Calculated properties

DFT-HSE06 run on L12 Fe₃Ga finished: net magnetization = 1.98 μB/atom
DFT-HSE06 run on Mo3Co2NiSi3 [P3m1], +2% uniaxial strain along [1-100] finished: calculated band gap Eg = 0.00 eV
DFT-r2SCAN run on Mn₃CoFe₆Ni₆ [I4mm] (remark: doubtful) finished: average volume per atom = 11.7 Å^3/atom
DFT-r2SCAN run on V7Ru [I4/mmm] finished: cell parameter a = 4.207 Å, lattice constant c = 11.90 Å, crystallographic density Dx = 7.217 g/cc, mean nearest-neighbour distance = 2.551 Å, shortest center-to-vertex distance in the V coordination polyhedron = 2.543 Å, longest V–X distance (X = first-shell neighbor) = 3.035 Å